O3 Sr1 Ti1 (R3m) | DFT (PBE) | max. Γ phonon freq. (computed cell): 803.4 cm-1
Ba1 O6 Sr1 Ti2 (Fm-3m) | DFT (PBE) | average high-frequency dielectric constant: 6.503 | long-wavelength refractive index n∞ averaged over polarisation directions: 2.550 | birefringence Δn (ne − no): 0.000 [experimental value: Ba0.5Sr0.5TiO3 (alloy, Pm-3m): electronic permittivity 5.37 (298 K, square of refractive index, film deposited at 0% OMR, refractive index squared), refractive index 1.97 (film, at 800 nm)]
As1 B1 In2 P2 (I-4m2), neutral In-on-As antisite, 30-atom host supercell, chemical potentials taken from the elemental phases | DFT-LDA (remark: doubtful: it includes the strain energy of another functional's geometry) | energy of formation: 1.3 eV
Al2 As1 P1 (P-4m2), neutral vacant As site, 32-atom host supercell, chemical potentials taken from the elemental phases | revPBE (remark: doubtful: it includes the strain energy of another functional's geometry) | energy of formation: 3.6 eV
C7 Ta5 Zr2 (C2/m), F-for-C substitution (site 3 of 4), 1 out of 21 | DFT (PBE) | substitution energy: -2.2 eV
S4 Se2 W3 (Cm) | GLLB-SC | hole effective mass mh* harmonically averaged over directions: 0.686 mₑ
(10-11) Co6 Ge6 Zr1 surface (P6/mmm), 11.5 Å thick film | SevenNet-l3i5 (machine-learned potential) | surface formation energy: 1.3 J/m^2
Ni3 Si1 W2 (P63/mmc) | r2SCAN meta-GGA | DOS within ~0.4 eV of EF: 0.851 states/eV per atom
Ge1 Se1 Sn2 Te2 (P21/m) | PW91 | theoretical direct band gap: 0.298 eV
MoSeS (C2/m), sheet, 1 layer | PET-OMAD-S+D3(BJ) (machine-learned potential) | energy of cleavage: 0.9 J/m^2
Al1 Cu2 Ga1 S4 (I-4), neutral vacant Cu site (site 2 of 2), biaxial ε∥ = +2.25% on (001), 32 atoms/cell | optB88-vdW (remark: doubtful: the moment doesn't fit the electron count, so bands are partly filled on this k-mesh) | theoretical widest DOS gap near the Fermi level EF: 1.470 eV | theoretical gap between the highest occupied and lowest unoccupied levels: 0.000 eV
(100) Cd1 Mg4 S5 surface (I-4m2), 4.0 Å thick film | HSE03 | valence band maximum below the vacuum level: 6.8 eV